DFT results

At the DFT (r2SCAN) level, the (100) surface of Ga2STe2 in Imm2 (10.3 Å film) shows a surface energy of 0.35 J/m2.

According to DFT-PBEsol, the (001) surface of Mg5YAg6 in P2/m (7.1 Å film) has a surface energy of 0.95 J/m2.

At the DFT (r2SCAN) level, the (110) surface plane of Po1 Sn1 in #216 (thickness t = 7.6 Å) shows a surface energy of 0.09 J/m2.

At the PET-OMAD-S (machine-learned potential) level, the (11-20) surface plane of Cd1 Pb4 S1 Te4 in #166 (thickness t = 6.6 Å) shows a surface energy of 0.45 J/m2.

At the DFT (r2SCAN) level, the (100) surface plane of Sn1 V7 in #139 (thickness t = 6.4 Å) shows a surface energy of 2.45 J/m2.

At the DFT (r2SCAN) level, the (110) surface plane of ordered Sc0.5In0.25Al0.25N in #99 (thickness t = 8.9 Å) shows a surface energy of 0.98 J/m2.

According to optB88-vdW, the (11-20) surface plane of Ag1 Co3 Cu2 in #156 (thickness t = 6.4 Å) (remark: doubtful: it includes the strain energy of another functional's geometry) has a surface energy of 1.96 J/m2.

At the DFT-PBEsol level, the (110) surface plane of Fe1 Ti2 in #139 (thickness t = 12.5 Å) shows a surface energy of 2.12 J/m2.

According to PET-OMAD-S (machine-learned potential), the (001) surface of Ti3MoC3 in Cmcm (6.4 Å film) has a surface energy of 2.06 J/m2.

According to DFT (r2SCAN), the (10-10) surface of BaZrPd2Sb2 in P-3m1 (11.8 Å film) has a surface energy of 0.98 J/m2.

According to hybrid DFT (HSE06), the (010) surface of Pt5NiGeSi2 in Amm2 (5.8 Å film) (remark: doubtful: it includes the strain energy of another functional's geometry) has a surface energy of 1.79 J/m2.

According to HISS, the (010) surface of BaCoO3 in Cmcm (9.6 Å film) (remark: doubtful: it includes the strain energy of another functional's geometry) has a surface energy of 0.60 J/m2.